[PET-OMat-S (machine-learned potential)] Pb₄HgSe₅ (No. 139): elastic stiffness coefficient c44 = 12.74 GPa, Poisson's ratio (Hill) = 0.303
[PET-OMAD-S (machine-learned potential)] TiVMoN3 (P3m1): elastic stiffness coefficient c44 = 157.2 GPa
[DFT (PBEsol)] ordered CoSi₀.₂₅Ge₀.₇₅ (No. 146): elastic stiffness coefficient c44 = 88.75 GPa, Poisson's ratio (Hill) = 0.291, aggregate compressional wave velocity VP = 6.123 km s⁻¹, transverse acoustic velocity vT in polycrystalline form = 3.325 km s⁻¹, θD from elastic constants = 488.4 K
[PET-OMat-S (machine-learned potential)] VMo₃N₄ (No. 164): elastic stiffness coefficient c44 = 227.3 GPa, Poisson's ratio (Hill) = 0.246, aggregate compressional wave velocity VP = 8.691 km s⁻¹, transverse acoustic velocity vT in polycrystalline form = 5.047 km s⁻¹, θD from elastic constants = 780.0 K
[PET-OMAD-S (machine-learned potential)] InGa2P3 (P3m1), on the lattice of InGa2As3: elastic stiffness coefficient c44 = 30.69 GPa, Poisson's ratio (Hill) = 0.178, aggregate compressional wave velocity VP = 4.756 km s⁻¹, transverse acoustic velocity vT in polycrystalline form = 2.977 km s⁻¹, θD from elastic constants = 335.7 K
[MACE-MPA-0 (machine-learned potential)] Cs₆OI₄ (No. 167): elastic stiffness coefficient c44 = 4.34 GPa, Poisson's ratio (Hill) = 0.272, aggregate compressional wave velocity VP = 2.047 km s⁻¹, transverse acoustic velocity vT in polycrystalline form = 1.147 km s⁻¹, θD from elastic constants = 102.1 K
[MACE-MPA-0 (machine-learned potential)] HfWN2 (P-6m2): elastic stiffness coefficient c44 = 81.56 GPa, Poisson's ratio (Hill) = 0.287, aggregate compressional wave velocity VP = 4.600 km s⁻¹, transverse acoustic velocity vT in polycrystalline form = 2.512 km s⁻¹, θD from elastic constants = 376.9 K
[PET-OMAD-S+D3(BJ) (machine-learned potential)] SnSi₂C₃ (No. 156): elastic stiffness coefficient c44 = 107.6 GPa
[DFT (PBEsol)] purple plague (AuAl₂), using the AuGa₂ cell parameters: elastic stiffness coefficient c44 = 50.17 GPa, Poisson's ratio (Hill) = 0.313, aggregate compressional wave velocity VP = 4.444 km s⁻¹, transverse acoustic velocity vT in polycrystalline form = 2.319 km s⁻¹, θD from elastic constants = 289.9 K; vs lab value: unstrained AuAl2 (CaF2 type, Fm-3m): Debye temperature = 297 K (calorimetric, from 1.4-4.2 K heat capacity, low-temperature calorimetry)
[GFN1-xTB (tight binding)] GeSi₂ (No. 164): elastic stiffness coefficient c44 = 36.83 GPa
[DFT (PBEsol)] In₂AlNP₂ (No. 156): elastic stiffness coefficient c44 = 32.48 GPa
[MACE-MPA-0 (machine-learned potential)] TaW2Mo3C6 (P3m1): elastic stiffness coefficient c44 = 125.1 GPa, Poisson's ratio (Hill) = 0.320, aggregate compressional wave velocity VP = 7.186 km s⁻¹, transverse acoustic velocity vT in polycrystalline form = 3.701 km s⁻¹, θD from elastic constants = 563.7 K